Within PBEsol, Ni diffusion along the Σ9 (114)[1-10] symmetric tilt grain boundary in bcc W (remark: the same calculation in r2SCAN missed its lab check) is found to have a segregation energy from its most stable site in bulk W (negative if bound) of -1.62 eV.